We ran r2SCAN on tetragonal Ca3 O4 Zn1 (space group P4/mmm) and found that its modulus of volume elasticity is 123 GPa.